Calculated properties

Q: What does r²SCAN+U give for NiCoGeO4 in Imma (at 300 K)?
A: The cubic force at classical thermal amplitudes (% of harmonic) is 16, the Γ_4ph as a percentage of Γ_total for heat-carrying phonons is 3 and the 100 × κC/(κP + κC) is 2.

Q: What does r²SCAN+rVV10 give for BaSrZnP₂ in Cmc2₁ (temperature: 300 K)?
A: The cubic force at classical thermal amplitudes (% of harmonic) is 18, the Γ_4ph as a percentage of Γ_total for heat-carrying phonons is 13 and the 100 × κC/(κP + κC) is 9.